Computed values

post-reactive complex for RhCl₃ + AlH(CH₃)₂ → RhHCl₂ + Al(CH₃)₂Cl (ligand exchange, gas phase), S = 0; ωB97X-D3(BJ); Al–Cl distance (bond formed in the reaction) 2.14 angstrom; Al-Cl Mayer bond order (bond formed by the reaction) 0.95